Simulation summary

CaZn₂N₂ [P3̄m1] was studied in DFT (r2SCAN), where its average sound velocity v_m equals 4.52 km/s, its highest acoustic velocity v_max over all propagation directions equals 7.25 km/s, its lowest elastic wave velocity along any direction equals 3.81 km/s, its polycrystalline specific acoustic impedance ρv_L equals 37.1 MRayl and its κ_min (Cahill, 300 K) equals 1.27 W m-1 K-1.
Within rev-vdW-DF2, Bi₂SeS₂ [Pnma] is found to have an average sound velocity v_m of 1.69 km/s, a highest acoustic velocity v_max over all propagation directions of 3.42 km/s, a lowest elastic wave velocity along any direction of 1.13 km/s, a polycrystalline specific acoustic impedance ρv_L of 19.2 MRayl and a κ_min (Cahill, 300 K) of 0.36 W m-1 K-1.
Y₁₁Rh₄In₉ [Cmmm] was studied in DFT (r2SCAN) (remark: metallic, and in good metals electrons carry most of the heat), where its average sound velocity v_m equals 2.58 km/s, its highest acoustic velocity v_max over all propagation directions equals 4.36 km/s, its lowest elastic wave velocity along any direction equals 1.99 km/s, its polycrystalline specific acoustic impedance ρv_L equals 29.0 MRayl and its κ_min (Cahill, 300 K) equals 0.56 W m-1 K-1.